| formula | symmetry | theory | result |
|---|---|---|---|
| BaSr2Au3O6 | C2/m | r²SCAN | density 6.607 g/cm³; mean distance to the nearest neighbour 2.075 Å; lattice constant a 6.949 Å; lattice constant b 12.03 Å; lattice constant c 6.442 Å; β of the conventional cell 111.1 ° |
| Ca2HgO2Cl2 | C2/m | r²SCAN | density 4.386 g/cm³; mean distance to the nearest neighbour 2.319 Å; lattice constant a 12.67 Å; lattice constant b 3.777 Å; lattice constant c 6.739 Å; β of the conventional cell 115.7 ° |
| PdRh2 | I4/mmm | r²SCAN | density 12.23 g/cm³; mean distance to the nearest neighbour 2.661 Å; lattice constant a 2.712 Å; lattice constant c 11.53 Å; mean distance from the Pd site to its 12 nearest neighbours 2.741 Å |
| Cu3S2 | R32 | r²SCAN | density 5.595 g/cm³; mean distance to the nearest neighbour 2.312 Å; lattice constant a 5.923 Å; lattice constant c 7.465 Å; mean distance from the Cu site to its 8 nearest neighbours 2.498 Å |
| ZnRuAs | P-62m | r²SCAN | density 8.985 g/cm³; mean distance to the nearest neighbour 2.525 Å; lattice constant a 6.592 Å; lattice constant c 3.556 Å; mean distance from the Zn site to its 11 nearest neighbours 2.801 Å |
| K2NbAsO6 | Fm-3m | r²SCAN | density 4.976 g/cm³; mean distance to the nearest neighbour 2.042 Å; lattice constant a 7.700 Å; mean distance from the As site to its 6 nearest neighbours 1.854 Å |
| LuRhF6 | R-3 | PBEsol | density 5.442 g/cm³; mean distance to the nearest neighbour 1.988 Å; lattice constant c 14.20 Å; mean distance from the Lu site to its 6 nearest neighbours 2.127 Å |
| CdNi2Ga | P4/mmm | r²SCAN | density 9.338 g/cm³; mean distance to the nearest neighbour 2.525 Å; lattice constant a 2.866 Å; lattice constant c 6.483 Å; mean distance from the Cd site to its 14 nearest neighbours 2.857 Å |